Simulation summary

1. TaMn2Pt (P4/mmm): DFT (r2SCAN) mean atoms-in-molecules (AIM) basin volume for Ta 14.8 Å³, mean atoms-in-molecules (AIM) basin volume for Mn 11.6 Å³, mean atoms-in-molecules (AIM) basin volume for Pt 20.7 Å³
2. TbPdGa2 (Cmcm): DFT (r2SCAN) mean atoms-in-molecules (AIM) basin volume for Tb 16.9 Å³, mean atoms-in-molecules (AIM) basin volume for Pd 21.2 Å³, mean atoms-in-molecules (AIM) basin volume for Ga 17.7 Å³